hexagonal perovskite Ba5Nb4O15, (0001) surface by r²SCAN -> E_surf 0.66 J/m2
MgZn4Se5 (space group I-4), (312) surface by r²SCAN -> E_surf 0.45 J/m2